Compound	Space group	Case	Functional	Remark	Result	measured
monoclinic Pd4Au2Cu5(100) surface	No. 12	12.8-Å-thick slab	HSE	-	computed energy band gap 0.00 eV	-
Ca4BiTe2I	I4/mmm	Si substituting for Bi, 1 in 4	HSE	doubtful: it includes the strain energy of another functional's geometry	energy of substitution 2.23 eV	-
orthorhombic SrAl2S2Se2	No. 66	-	LMBJ	-	hole eff. mass (directional harmonic avg.) 0.920 m_e	-
monoclinic PbBiO2F(100) surface	No. 11	12.3-Å-thick slab	MS-B86bl	-	E_vac − E_VBM 5.18 eV	-
monoclinic Cd2HgZn2Te5	No. 8	-	HSE	-	computed width of the largest electronic gap close to E_F 1.094 eV; computed electronic gap between occupied and empty levels 1.094 eV	-
tetragonal CoPt4Pd	No. 123	-	GGA-PBEsol	-	density of electronic states g(E) within roughly 0.2 eV on either side of the Fermi level 1.408 states/eV per atom; spin polarization near E_F -11.02 %; maximum atom-resolved spin moment 2.035 μB; isotropic shear modulus μ (Hill approximation) 88.25 GPa; E_VRH 238.1 GPa; C11 448.2 GPa	-
tetragonal W2Cr(101) surface	No. 139	11.6-Å-thick slab	HSEsol	doubtful: it includes the strain energy of another functional's geometry	surface energy σ 4.43 J m-2	-
SrMg5In6	-	(010) film, t_film ≈ 7 Å, surface ∥ parent {110}_tet, Sn replacing the outermost In	HSE	-	work function φ 4.08 eV	-
orthorhombic SrPdP	No. 38	-	HISS	-	volume per atom 21.9 Å³ per atom	-
rhombohedral Ta2VC2	No. 166	-	r²SCAN	-	volume per atom 11.9 Å³ per atom	-
cubic molybdenum (Mo)	No. 229	-	HSE	-	Poisson's ratio ν_H in the Hill approximation 0.291; longitudinal acoustic velocity (polycrystalline average) 6.788 km/s; speed of sound (shear waves, polycrystal) 3.683 km/s; Debye temperature from elastic constants 491.6 K	Poisson's ratio 0.307, longitudinal speed of sound 6.44 km/s (polycrystal), transverse speed of sound 3350 m/s (298 K), Debye temperature 380 K (approximate value)
orthorhombic NiBi3(010) surface	No. 62	4.1-Å-thick slab	DFT-LDA	-	density of electronic states g(E) within roughly 0.2 eV on either side of the Fermi level 0.391 states/eV per atom	-
trigonal Ga3AlSe2S2	No. 156	neutral gallium on the selenium site (site 1 of 2), 32-atom simulation cell	DFT-LDA	doubtful: the moment doesn't fit the electron count, so bands are partly filled on this k-mesh	total spin magnetic moment of the cell 0.553 μB; maximum atom-resolved spin moment 0.179 μB	-
rhombohedral SrBi2ZrO6	No. 146	germanium on the bismuth site (site 2 of 2), sublattice concentration 1/8	r²SCAN	-	energy of substitution 0.39 eV	-
rhombohedral Ru2Rh2Co3	No. 160	-	r²SCAN	-	volume per atom 12.7 Å³ per atom	-
trigonal Pd7Ag2	No. 162	-	r²SCAN	-	volume per atom 15.4 Å³ per atom	-